Relaxed structures from a DFT study of Be on Ga's site at the As core of the Frank partial of vacancy type in GaAs (F-43m)

They can include metastable forms and reference structures, such as a clean host or a free molecule. Learned potentials proposed many of the starting structures, and made any amorphous part.

The defect in the dipole's cell (As308BeGa307), relaxed in r2SCAN:
616
Lattice="21.3215 -21.2769 -1.8854 20.0624 21.2769 1.9412 0 0 16.0337" pbc="T T T"
Ga 10.284 -3.6 -0.052
Ga 26.29 -11.046 0.028
As 26.291 -8.587 0.033
Ga 28.539 -7.62 0.007
As 33.07 -7.457 0.032
Ga 7.868 -6.63 0.041
As 28.51 -5.211 0.022
As 14.834 -4.933 0.042
Ga 24.007 -4.546 0.042
As 7.92 -4.164 0.028
Ga 30.554 -3.884 0.034
As 35.28 -3.736 0.049
Ga 3.357 -2.955 0.027
As 24.099 -2.111 0.04
Ga 29.54 -1.7 0.04
Ga 26.363 -1.224 0.022
Ga 12.73 -0.603 0.029
As 3.505 -0.471 0.036
As 37.711 -0.355 0.048
As 19.108 -18.342 0.091
Ga 21.497 -17.582 0.092
As 21.585 -15.118 0.072
Ga 23.944 -14.342 0.059
Ga 16.947 -14.099 0.077
As 23.97 -11.878 0.05
As 17 -11.633 0.07
Ga 19.348 -10.948 0.065
Ga 12.432 -10.392 0.076
As 19.377 -8.498 0.064
As 12.444 -7.937 0.085
Ga 21.7 -7.755 0.053
Ga 14.811 -7.366 0.052
Ga 35.274 -6.264 0.051
As 21.705 -5.31 0.054
Ga 17.184 -4.322 0.067
Ga 37.639 -2.852 0.054
As 17.223 -1.904 0.077
Ga 19.541 -1.174 0.063
Ga 14.962 2.114 0.212
As 12.609 1.727 0.842
Ga 9.475 7.565 1.788
As 7.363 6.179 1.938
As 14.093 7.653 1.925
As 9.534 10.025 1.876
As 16.308 11.024 1.95
Ga 11.685 11.329 1.912
Ga 27.464 -14.296 2.036
As 27.476 -11.792 2.041
Ga 29.689 -10.63 2.017
As 29.762 -8.165 2.032
Ga 25.15 -7.771 2.04
Ga 31.893 -6.789 2.041
As 25.148 -5.319 2.043
Ga 27.407 -4.392 2.026
As 31.888 -4.275 2.04
As 4.507 -3.833 2.03
Ga 6.899 -3.164 2.03
Ga 34.056 -2.936 2.047
As 27.724 -1.959 2.03
Ga 22.986 -1.249 2.046
As 7.181 -0.653 2.017
As 34.067 -0.306 2.04
Ga 4.821 0.314 2.017
Ga 31.875 0.993 2.03
As 22.985 1.179 2.046
Ga 25.293 1.954 2.032
As 4.973 2.816 2.009
As 32.156 3.477 2.021
Ga 7.382 3.6 2.016
Ga 34.542 4.033 2.023
As 25.301 4.362 2.021
As 18.538 4.522 2.045
Ga 27.647 4.931 2.019
Ga 20.824 5.303 2.026
As 34.651 6.521 2.012
As 27.724 7.365 2.003
As 20.846 7.743 1.992
Ga 30.104 7.871 2.006
Ga 23.159 8.483 1.995
Ga 16.337 8.582 1.963
As 30.124 10.329 1.997
As 23.188 10.926 1.981
Ga 25.528 11.611 1.987
Ga 18.613 11.866 1.963
As 25.565 14.057 1.975
As 18.638 14.322 1.954
Ga 20.978 15.106 1.964
As 21.047 17.565 1.957
As 22.683 -18.408 2.102
Ga 17.94 -17.49 2.094
As 25.121 -15.151 2.067
As 18.063 -15.01 2.081
Ga 20.426 -14.279 2.078
As 20.479 -11.815 2.069
As 13.545 -11.33 2.069
Ga 22.816 -11.048 2.057
Ga 15.898 -10.706 2.072
As 22.84 -8.589 2.055
As 15.917 -8.254 2.069
As 8.96 -7.56 2.053
Ga 18.267 -7.618 2.068
Ga 11.31 -6.947 2.06
As 18.289 -5.182 2.071
As 11.325 -4.466 2.06
Ga 20.604 -4.452 2.06
Ga 13.736 -4.1 2.06
As 20.677 -2.016 2.059
As 13.699 -1.706 2.057
Ga 16.076 -1.077 2.08
Ga 38.954 0.454 2.05
As 16.253 1.317 2.098
Ga 18.519 2.091 2.065
Ga 13.995 5.256 2.127
As 11.571 4.74 2.535
As 12.744 1.497 3.371
As 10.851 6.878 3.664
Ga 12.897 8.275 3.907
As 12.892 10.71 3.924
As 15.148 14.248 3.943
As 17.503 17.598 3.947
As 19.972 20.877 3.946
Ga 26.278 -11.046 4.046
As 26.283 -8.585 4.047
As 12.447 -7.93 4.042
Ga 28.515 -7.588 4.028
As 33.075 -7.471 4.043
As 28.497 -5.188 4.038
Ga 24.009 -4.547 4.049
Ga 30.553 -3.881 4.041
As 35.28 -3.737 4.049
Ga 3.356 -2.959 4.026
Ga 29.537 -1.698 4.021
Ga 26.361 -1.23 4.045
As 3.505 -0.476 3.998
Ga 1.166 0.395 3.994
As 30.533 0.498 4.039
Ga 35.361 0.516 4.036
As 26.398 1.151 4.044
Ga 15.033 2.107 4.035
As 8.559 2.61 4.045
As 35.618 3.049 4.032
Ga 3.754 3.647 3.996
As 28.735 4.12 4.042
As 21.914 4.452 4.038
Ga 31.124 4.482 4.037
Ga 24.22 5.194 4.042
Ga 17.43 5.344 4.047
As 31.21 6.941 4.016
Ga 33.576 7.486 4.019
As 24.271 7.624 4
As 17.439 7.778 3.987
Ga 26.611 8.281 3.986
Ga 19.734 8.586 3.997
As 26.642 10.715 3.985
As 19.749 11.035 3.975
Ga 29.017 11.259 3.999
Ga 15.131 11.77 3.952
Ga 22.074 11.799 3.982
As 22.121 14.255 3.971
Ga 24.474 14.973 3.981
Ga 17.467 15.129 3.955
Ga 19.873 18.4 3.956
As 19.109 -18.344 4.102
Ga 21.498 -17.585 4.107
As 21.583 -15.121 4.085
Ga 23.941 -14.346 4.076
Ga 16.945 -14.102 4.082
As 23.963 -11.88 4.064
As 16.999 -11.635 4.074
Ga 19.347 -10.949 4.073
Ga 12.437 -10.383 4.058
As 19.377 -8.499 4.07
Ga 21.701 -7.756 4.06
Ga 14.813 -7.36 4.083
Ga 7.859 -6.63 4.057
Ga 35.275 -6.266 4.057
As 21.708 -5.311 4.062
As 14.833 -4.924 4.092
Ga 17.185 -4.32 4.079
As 7.902 -4.16 4.061
Ga 37.639 -2.851 4.062
As 24.096 -2.113 4.053
As 17.237 -1.901 4.072
Ga 19.551 -1.167 4.059
Ga 12.713 -0.783 4.136
As 37.71 -0.354 4.053
Ga 8.253 0.107 4.146
As 19.555 1.264 4.098
Ga 21.854 2.017 4.052
As 15.17 4.503 4.089
Ga 10.272 -3.636 4.172
Ga 11.034 3.087 4.252
As 10.357 -1.221 4.819
Ga 28.613 1.829 4.798
Ga 9.566 7.316 5.794
As 9.601 9.868 5.835
As 7.352 6.141 5.902
As 13.995 7.523 5.94
Ga 11.686 11.305 5.927
As 27.491 -11.81 6.038
Ga 29.72 -10.677 5.96
As 29.775 -8.195 6.005
Ga 31.89 -6.788 6.039
Ga 27.406 -4.383 6.045
As 31.888 -4.27 6.046
As 4.47 -3.849 6.04
As 27.742 -1.954 6.043
As 34.127 -0.336 6.048
Ga 4.67 0.334 6.03
Ga 31.934 0.872 6.039
Ga 25.22 1.913 6.038
As 4.956 2.817 6
As 32.154 3.414 6.029
Ga 7.383 3.592 6.02
Ga 34.528 4.023 6.034
As 25.341 4.343 6.028
Ga 27.671 5.064 6.024
Ga 20.805 5.29 6.042
As 34.649 6.513 6.025
As 27.71 7.462 6.011
As 20.856 7.733 5.998
Ga 30.107 7.888 6.014
Ga 16.249 8.513 5.981
Ga 23.167 8.483 6.002
As 30.131 10.342 6.006
As 23.188 10.924 5.988
As 16.283 10.978 5.962
Ga 25.532 11.59 5.995
Ga 18.591 11.843 5.974
As 25.562 14.042 5.988
As 18.627 14.306 5.963
Ga 20.969 15.097 5.971
As 21.043 17.559 5.961
As 22.696 -18.407 6.115
Ga 17.937 -17.489 6.102
As 25.141 -15.152 6.076
As 18.06 -15.008 6.089
Ga 20.421 -14.278 6.086
Ga 27.501 -14.32 6.051
As 20.476 -11.814 6.078
As 13.535 -11.31 6.076
Ga 22.812 -11.045 6.068
Ga 15.898 -10.721 6.08
As 22.838 -8.587 6.065
As 15.919 -8.275 6.079
Ga 25.147 -7.766 6.052
As 8.973 -7.569 6.06
Ga 18.266 -7.624 6.076
Ga 11.359 -7.083 6.075
As 25.148 -5.315 6.054
As 18.286 -5.189 6.08
As 11.41 -4.659 6.081
Ga 20.6 -4.459 6.067
Ga 13.746 -3.999 6.103
Ga 6.838 -3.166 6.063
Ga 34.071 -2.952 6.054
As 20.65 -2.025 6.074
Ga 22.964 -1.26 6.057
Ga 16.194 -1.034 6.097
As 6.927 -0.639 6.082
Ga 38.962 0.452 6.059
As 22.941 1.167 6.052
Ga 18.372 2.105 6.087
As 18.505 4.532 6.072
Ga 13.892 5.072 6.073
As 13.843 -1.557 6.163
As 16.038 1.37 6.15
As 12.122 3.415 6.381
As 10.395 -1.183 7.349
Ga 28.613 1.831 7.272
As 10.716 6.84 7.847
Ga 12.828 8.192 7.939
As 12.876 10.658 7.936
Ga 26.29 -11.046 8.045
As 26.291 -8.587 8.05
Ga 28.538 -7.62 8.023
As 33.07 -7.459 8.049
As 28.509 -5.21 8.038
As 7.917 -4.167 8.047
Ga 10.283 -3.611 7.987
Ga 3.356 -2.955 8.046
Ga 26.362 -1.224 8.038
Ga 8.338 0.192 7.967
Ga 1.166 0.396 8.035
As 30.532 0.499 8.038
As 26.399 1.156 8.033
As 8.59 2.808 8.046
As 35.617 3.046 8.039
Ga 3.777 3.647 8.007
As 28.735 4.127 8.011
As 21.92 4.449 8.041
Ga 31.125 4.483 8.018
Ga 24.224 5.192 8.014
As 31.21 6.942 8.017
Ga 33.572 7.5 8.023
As 24.268 7.623 8.012
As 17.445 7.774 7.983
Ga 26.609 8.277 8.031
Ga 19.737 8.581 7.992
As 26.638 10.71 8.011
As 19.748 11.029 7.98
Ga 29.011 11.254 8.009
Ga 15.11 11.753 7.957
Ga 22.071 11.793 7.989
As 15.142 14.241 7.952
As 22.11 14.247 7.979
Ga 24.46 14.961 7.986
Ga 17.463 15.126 7.963
As 17.504 17.599 7.955
Ga 19.879 18.402 7.964
As 19.996 20.88 7.956
As 19.107 -18.342 8.107
Ga 21.496 -17.582 8.11
As 21.585 -15.118 8.089
Ga 23.944 -14.342 8.077
Ga 16.947 -14.099 8.093
As 23.97 -11.878 8.067
As 17 -11.633 8.087
Ga 19.347 -10.948 8.082
Ga 12.432 -10.395 8.093
As 19.377 -8.498 8.08
As 12.444 -7.941 8.105
Ga 21.7 -7.755 8.07
Ga 14.812 -7.372 8.08
Ga 7.866 -6.633 8.059
Ga 35.274 -6.265 8.068
As 21.705 -5.31 8.071
As 14.839 -4.94 8.088
Ga 24.006 -4.546 8.058
Ga 17.187 -4.32 8.085
Ga 30.554 -3.885 8.051
As 35.28 -3.737 8.066
Ga 37.639 -2.852 8.071
As 24.099 -2.111 8.056
As 17.222 -1.902 8.125
Ga 29.539 -1.7 8.054
Ga 19.54 -1.174 8.092
As 3.501 -0.471 8.06
As 37.711 -0.355 8.065
Ga 35.361 0.514 8.061
As 19.56 1.257 8.058
Ga 21.857 2.014 8.057
As 15.105 4.513 8.117
Ga 17.38 5.342 8.081
Ga 12.717 -0.616 8.182
Ga 10.747 4.317 8.166
Ga 14.93 2.107 8.265
As 12.594 1.708 8.983
Ga 9.486 7.549 9.807
As 14.092 7.648 9.942
As 9.539 10.014 9.894
Ga 11.686 11.325 9.93
Ga 29.69 -10.632 10.03
As 29.761 -8.166 10.047
Ga 27.407 -4.391 10.042
As 4.508 -3.833 10.047
As 27.725 -1.959 10.046
As 7.184 -0.654 10.048
Ga 4.827 0.313 10.04
Ga 31.875 0.992 10.046
Ga 25.294 1.953 10.047
As 4.979 2.815 10.028
As 32.156 3.477 10.038
Ga 7.395 3.59 10.046
Ga 34.542 4.033 10.04
As 25.301 4.362 10.038
Ga 27.647 4.93 10.035
Ga 20.819 5.301 10.043
As 7.368 6.172 9.957
As 34.651 6.521 10.029
As 27.724 7.365 10.02
As 20.843 7.74 10.009
Ga 30.104 7.87 10.023
Ga 23.157 8.482 10.012
Ga 16.334 8.579 9.981
As 30.124 10.327 10.015
As 23.186 10.925 9.997
As 16.307 11.022 9.967
Ga 25.526 11.609 10.003
Ga 18.611 11.865 9.981
As 25.563 14.055 9.993
As 18.637 14.321 9.971
Ga 20.977 15.105 9.982
As 21.046 17.564 9.974
As 22.684 -18.408 10.118
Ga 17.939 -17.49 10.11
As 25.123 -15.152 10.083
As 18.063 -15.011 10.097
Ga 20.426 -14.279 10.095
Ga 27.467 -14.298 10.05
As 20.479 -11.815 10.085
As 27.476 -11.794 10.056
As 13.546 -11.331 10.087
Ga 22.816 -11.048 10.073
Ga 15.9 -10.71 10.09
As 22.84 -8.59 10.071
As 15.919 -8.259 10.092
Ga 25.15 -7.771 10.056
As 8.961 -7.557 10.071
Ga 18.269 -7.618 10.085
Ga 11.312 -6.943 10.078
Ga 31.892 -6.79 10.057
As 25.148 -5.319 10.059
As 18.289 -5.182 10.091
As 11.33 -4.467 10.086
Ga 20.604 -4.454 10.078
As 31.887 -4.275 10.056
Ga 13.738 -4.054 10.089
Ga 6.9 -3.161 10.051
Ga 34.056 -2.936 10.063
As 20.682 -2.017 10.081
Ga 22.99 -1.249 10.064
Ga 16.021 -1.085 10.117
As 34.066 -0.306 10.057
Ga 38.953 0.454 10.067
As 22.987 1.178 10.061
As 16.248 1.308 10.127
Ga 18.511 2.086 10.084
As 18.532 4.518 10.062
Ga 13.991 5.251 10.143
As 13.636 -1.67 10.234
As 11.581 4.707 10.554
As 12.731 1.334 11.471
As 10.857 6.852 11.685
Ga 12.893 8.264 11.924
As 12.891 10.702 11.941
Ga 28.514 -7.588 12.043
Ga 3.357 -2.959 12.043
Ga 29.537 -1.698 12.038
As 3.506 -0.476 12.015
Ga 1.168 0.395 12.011
As 35.618 3.048 12.049
Ga 3.758 3.646 12.012
As 31.21 6.941 12.033
Ga 33.576 7.485 12.036
As 24.272 7.625 12.016
As 17.434 7.769 12.004
Ga 26.612 8.282 12.003
Ga 19.73 8.581 12.014
As 26.642 10.716 12.002
As 19.747 11.031 11.992
Ga 29.018 11.261 12.016
Ga 15.129 11.766 11.969
Ga 22.073 11.798 11.999
As 15.148 14.246 11.96
As 22.12 14.254 11.988
Ga 24.475 14.973 11.999
Ga 17.466 15.128 11.972
As 17.503 17.597 11.964
Ga 19.872 18.399 11.973
As 19.97 20.876 11.965
As 19.109 -18.343 12.118
Ga 21.498 -17.585 12.123
As 21.583 -15.121 12.102
Ga 23.941 -14.346 12.091
Ga 16.946 -14.104 12.099
As 23.962 -11.88 12.08
As 17 -11.638 12.092
Ga 26.277 -11.046 12.061
Ga 19.348 -10.949 12.09
Ga 12.439 -10.382 12.075
As 26.282 -8.584 12.064
As 19.378 -8.499 12.088
As 12.447 -7.928 12.059
Ga 21.702 -7.757 12.077
As 33.075 -7.471 12.059
Ga 14.813 -7.354 12.102
Ga 7.867 -6.615 12.074
Ga 35.275 -6.266 12.073
As 21.708 -5.312 12.079
As 28.496 -5.188 12.054
As 14.827 -4.921 12.111
Ga 24.01 -4.548 12.066
Ga 17.179 -4.317 12.095
As 7.919 -4.145 12.079
Ga 30.552 -3.882 12.058
As 35.28 -3.738 12.066
Ga 37.638 -2.851 12.079
As 24.1 -2.113 12.07
As 17.232 -1.899 12.088
Ga 19.546 -1.169 12.074
Ga 26.365 -1.23 12.062
Be 12.688 -0.791 12.142
As 37.71 -0.354 12.07
As 30.533 0.498 12.056
Ga 35.36 0.516 12.053
As 26.398 1.152 12.061
As 19.56 1.262 12.112
Ga 21.857 2.016 12.067
Ga 14.992 2.079 12.053
As 8.582 2.59 12.063
As 28.736 4.121 12.059
As 15.158 4.481 12.102
As 21.913 4.452 12.053
Ga 31.125 4.481 12.054
Ga 24.22 5.194 12.058
Ga 17.417 5.332 12.063
Ga 10.286 -3.576 12.186
Ga 8.323 0.07 12.167
Ga 11.079 3.015 12.251
As 10.48 -1.166 12.786
Ga 28.613 1.829 12.816
Ga 9.563 7.316 13.802
As 9.6 9.869 13.849
As 7.353 6.137 13.917
Ga 11.685 11.305 13.941
Ga 29.717 -10.673 13.973
As 29.774 -8.193 14.02
As 13.779 -1.495 14.007
Ga 4.683 0.333 14.04
As 4.963 2.817 14.014
As 32.154 3.414 14.046
Ga 7.395 3.585 14.023
As 25.342 4.344 14.044
Ga 27.672 5.065 14.04
As 34.649 6.513 14.043
As 13.996 7.52 13.958
As 27.71 7.464 14.027
As 20.857 7.735 14.015
Ga 30.108 7.889 14.031
Ga 16.249 8.513 13.997
Ga 23.169 8.485 14.018
As 30.132 10.343 14.023
As 23.191 10.927 14.005
As 16.283 10.977 13.979
Ga 25.536 11.596 14.011
Ga 18.591 11.843 13.991
As 25.569 14.048 14.005
As 18.627 14.306 13.98
Ga 20.97 15.097 13.988
As 21.044 17.559 13.978
As 22.696 -18.407 14.13
Ga 17.937 -17.489 14.118
As 25.14 -15.152 14.092
As 18.06 -15.009 14.107
Ga 20.422 -14.278 14.103
Ga 27.499 -14.319 14.062
As 20.477 -11.814 14.095
As 27.49 -11.81 14.053
As 13.535 -11.31 14.093
Ga 22.813 -11.046 14.084
Ga 15.899 -10.723 14.096
As 22.839 -8.587 14.082
As 15.92 -8.278 14.093
Ga 25.148 -7.766 14.069
As 8.977 -7.562 14.075
Ga 18.267 -7.624 14.093
Ga 11.363 -7.07 14.089
Ga 31.89 -6.787 14.055
As 25.148 -5.315 14.072
As 18.284 -5.189 14.095
As 11.415 -4.647 14.083
Ga 20.599 -4.46 14.083
Ga 27.406 -4.384 14.062
As 31.887 -4.27 14.062
Ga 13.741 -3.934 14.102
As 4.474 -3.847 14.056
Ga 6.843 -3.16 14.077
Ga 34.071 -2.952 14.071
As 20.654 -2.026 14.085
As 27.743 -1.955 14.061
Ga 22.967 -1.26 14.073
Ga 16.14 -1.048 14.097
As 6.94 -0.639 14.086
As 34.126 -0.336 14.065
Ga 38.962 0.452 14.075
Ga 31.934 0.872 14.057
As 22.943 1.168 14.069
Ga 25.222 1.913 14.055
Ga 18.38 2.103 14.099
Ga 34.528 4.023 14.051
As 18.506 4.532 14.087
Ga 13.9 5.068 14.091
Ga 20.805 5.292 14.058
As 16.055 1.364 14.15
As 12.106 3.438 14.404
As 10.398 -1.179 15.324
Ga 28.613 1.831 15.29
As 10.706 6.859 15.862
Ga 8.351 0.191 15.968
Ga 1.168 0.396 16.049
Ga 3.777 3.647 16.018
As 28.735 4.127 16.028
Ga 31.126 4.483 16.035
Ga 24.225 5.194 16.031
As 31.21 6.943 16.034
Ga 33.573 7.5 16.04
As 24.27 7.625 16.028
As 17.449 7.779 15.999
Ga 12.829 8.195 15.954
Ga 26.611 8.28 16.048
Ga 19.741 8.585 16.008
As 12.875 10.66 15.952
As 26.64 10.713 16.027
As 19.75 11.032 15.997
Ga 29.014 11.26 16.025
Ga 15.11 11.754 15.973
Ga 22.074 11.796 16.006
As 15.142 14.242 15.968
As 22.113 14.249 15.996
Ga 24.462 14.964 16.002
Ga 17.463 15.127 15.979
As 17.505 17.599 15.971
Ga 19.88 18.402 15.98
As 19.996 20.88 15.972
As 30.532 0.499 16.056
Ga 35.361 0.514 16.078
As 26.399 1.156 16.051
As 19.564 1.258 16.072
Ga 21.861 2.015 16.074
As 8.59 2.813 16.062
As 35.618 3.046 16.056
As 15.116 4.521 16.136
As 21.921 4.45 16.057
Ga 17.389 5.348 16.097
Ga 10.728 4.348 16.178
